- SrSe2 (space group I4/mcm): r2SCAN+rVV10 mean onsite force constant of the strontium atoms 74 N/m, mean onsite force constant of the selenium atoms 100 N/m
- maricite-type sodium iron phosphate, temperature: 300 K: r2SCAN+U cubic anharmonic force as a percentage of the harmonic force at classical thermal displacements 14, four-phonon scattering as a percentage of all scattering of heat-carrying phonons 11, wave-like tunneling share of κ_L in percent 15
- perovskite dysprosium chromite, temperature: 600 K: r2SCAN+U ω at 50% κ_ph accumulation 65 cm⁻¹, ω at 90% κ_ph accumulation 264 cm⁻¹
- Ti3AlC4 (space group Pm-3m), temperature: 600 K: r2SCAN meta-GGA Λ_median of heat-carrying phonons 20 nm, median group velocity of heat-carrying phonons 5.1 km/s, τ_median of heat-conducting phonons 4.0 ps